Simulation summary

[r²SCAN] NbPd₃Pt₅ in #44 (remark: doubtful: the average over energy may be far from the value at the Fermi level itself, and can even change the other way): density of states within about 0.2 eV of the Fermi level = 0.808 states/eV per atom